{"formula": "wurtzite GaN", "sg": "P63mc", "case": "F on N's site, charge +1, spin 1/2, about Cs symmetry, nucleus: Ga with 3 N at 1.95 Å, with the most spin", "xc": "r²SCAN on HSE06 geometries", "remark": "this charge is never the stable one; the isotropic part lacks core polarization; in a test radical the isotropic part was over 25% off the all-electron value", "isotropic hyperfine parameter a(⁶⁹Ga) [MHz]": 1863, "b(⁶⁹Ga) (axial hf term, A∥ = a + 2b) [MHz]": 84.8}